crystal, symmetry, theory, result
C3Ge3Si2, Pmm2, DFT (r2SCAN), "ρ 4.448 g/cm³; average nearest-neighbor distance 1.991 angstrom; lattice parameter a 2.851 angstrom; b-axis lattice constant 3.084 angstrom; c lattice constant 13.17 angstrom; ⟨d_NN⟩ (C site, 4-fold coordination) 1.821 angstrom"
LuScSe2, P4/mmm, DFT (r2SCAN), "ρ 7.364 g/cm³; average nearest-neighbor distance 2.771 angstrom; lattice parameter a 3.921 angstrom; c lattice constant 5.543 angstrom; ⟨d_NN⟩ (Lu site, 6-fold coordination) 2.772 angstrom"
CdTiWO6, P312, hybrid DFT (HSE06), "ρ 6.685 g/cm³; average nearest-neighbor distance 1.960 angstrom; lattice parameter a 5.106 angstrom; c lattice constant 4.841 angstrom; ⟨d_NN⟩ (W site, 6-fold coordination) 1.908 angstrom"
YTaN2O, Ima2, DFT-PBEsol, "ρ 8.519 g/cm³; average nearest-neighbor distance 2.072 angstrom; lattice parameter a 7.770 angstrom; b-axis lattice constant 5.586 angstrom; c lattice constant 5.638 angstrom; ⟨d_NN⟩ (Y site, 5-fold coordination) 2.349 angstrom"